First-principles data

Task: estimate the r²SCAN+rVV10 result for a Mo atom (bonded to 5 Cl, and to O of the surface) of intact adsorbed MoCl5 on (101)-oriented α-cristobalite SiO2 with a single-silanol surface concentration of 4.9 × 10¹⁴ cm⁻² (adsorbed at an areal density of 0.61/nm²).
Answer: d_min(Mo–Cl) 2.22 Å, longest Mo–Cl bond length 2.35 Å, bond length between adsorbate Mo and surface O 2.28 Å and vertical offset Δz from the highest non-H atom of the pre-adsorption surface 1.8 Å